DFT results

Calculations on RbH8InN4 in P4/n (-0.75% biaxial strain in the (001) plane) with DFT (PBEsol) yield a strain energy E_s of 0.160 meV atom⁻¹ and a mean in-plane stress (negative in compression) of -0.068 GPa.

With MACE-MPA-0 (machine-learned potential), we obtain for RhPd intermetallic in #123 (-3.6% [110] uniaxial strain, lateral dimensions fixed) a strain energy E_s of 16.89 meV atom⁻¹ and an applied uniaxial stress (σ > 0 for tension) of -10.78 GPa.

Calculations on PtNi3GeSi3 in #6 (+1.2% uniaxial strain parallel to [010]) with MACE-MPA-0 (machine-learned potential) yield a strain energy E_s of 0.419 meV atom⁻¹ and an applied uniaxial stress (σ > 0 for tension) of 0.853 GPa.

Calculations on zirconium copper silicide (ZrCuSi2) in #129 (biaxially strained by -3% in the (001) plane) with PET-MAD-S 1.6 (machine-learned potential) yield a strain energy E_s of 21.59 meV atom⁻¹ and a mean in-plane stress (negative in compression) of -7.894 GPa.